First-principles data

tetragonal SnBeCu$_2$S$_4$ [No. 121] | DFT-r2SCAN | linear pressure coefficient of E$_g$ 28.0 meV/GPa | calculated band gap volume deformation potential -2.31 eV | calculated direct-gap volume deformation potential a$_V$ -2.31 eV | bulk modulus under hydrostatic loading 82.5 GPa
monoclinic Mn$_2$NbP$_{12}$ [No. 15] | DFT-r2SCAN | linear pressure coefficient of E$_g$ -16.7 meV/GPa | calculated band gap volume deformation potential 2.33 eV | calculated direct-gap volume deformation potential a$_V$ 1.66 eV | logarithmic derivative of the magnetic moment with respect to volume 4.64 | bulk modulus under hydrostatic loading 139 GPa
rhombohedral PtK$_2$Te$_3$O$_{12}$ [No. 166] | DFT-r2SCAN | linear pressure coefficient of E$_g$ 62.2 meV/GPa | calculated band gap volume deformation potential -7.12 eV | calculated direct-gap volume deformation potential a$_V$ -7.12 eV | bulk modulus under hydrostatic loading 115 GPa
tetragonal Zn$_4$O$_3$S [No. 121] | DFT-r2SCAN | linear pressure coefficient of E$_g$ 15.4 meV/GPa | calculated band gap volume deformation potential -1.94 eV | calculated direct-gap volume deformation potential a$_V$ -1.94 eV | bulk modulus under hydrostatic loading 126 GPa
tetragonal Bi$_2$Ba$_5$OS [No. 123] | r2SCAN+rVV10 | linear pressure coefficient of E$_g$ -47.2 meV/GPa | calculated band gap volume deformation potential 1.76 eV | calculated direct-gap volume deformation potential a$_V$ 1.76 eV | bulk modulus under hydrostatic loading 37.4 GPa
monoclinic CsC$_2$N$_5$ [No. 15] | DFT-r2SCAN | linear pressure coefficient of E$_g$ -132 meV/GPa | calculated band gap volume deformation potential 1.77 eV | calculated direct-gap volume deformation potential a$_V$ 1.77 eV | bulk modulus under hydrostatic loading 13.4 GPa
trigonal CrSeS [No. 164] | r2SCAN+rVV10 | linear pressure coefficient of E$_g$ -85.0 meV/GPa | calculated band gap volume deformation potential 2.58 eV | calculated direct-gap volume deformation potential a$_V$ 0.29 eV | logarithmic derivative of the magnetic moment with respect to volume 0.68 | bulk modulus under hydrostatic loading 30.3 GPa
B3 H12 K1 Zn1 [R3] | DFT-r2SCAN | linear pressure coefficient of E$_g$ -250 meV/GPa | calculated band gap volume deformation potential 1.95 eV | calculated direct-gap volume deformation potential a$_V$ 1.57 eV | bulk modulus under hydrostatic loading 7.8 GPa